First-principles data

Compound & Space group & System & Method & Mean density of states in a window of roughly ±0.2 eV centred on E$_F$ [states/eV per atom] \\
\hline
HfZrC2 & R-3m & (10-10) surface, 4.7 Å film & r2SCAN & 0.825 \\